Computed values

amorphous InGaO_x (In/Ga = 1/5), O atom (bonded to 1 In and 2 Ga; 3.84 Å from the defect) at interstitial H (charge -1; as H on metal; nearest metals Ga at 1.6 Å, Ga at 2.9 Å, In at 3.4 Å, In at 3.4 Å and Ga at 3.5 Å)
functional: LAK on r2SCAN geometries
remark: such values missed their lab check; a learned potential made the glass; usually not the lowest form at this charge
quadrupole coupling C_Q of ¹⁷O: 5.71 MHz

amorphous GaZnO_x (Ga/Zn = 1/1), O atom (bonded to 2 Ga and 1 Zn; 3.16 Å from the defect) at an O vacancy with one H 2.5 Å away (charge -1; as H on metal; the missing O was bonded to 1 Ga and 2 Zn; the metals nearest to the vacant site are Ga at 1.6 Å, Zn at 1.7 Å, Zn at 2.2 Å, Ga at 2.9 Å and Ga at 3.3 Å)
functional: r²SCAN
remark: such values missed their lab check; a learned potential made the glass; metals trap two of the electrons
quadrupole coupling C_Q of ¹⁷O: 4.88 MHz
field-gradient asymmetry η: 0.83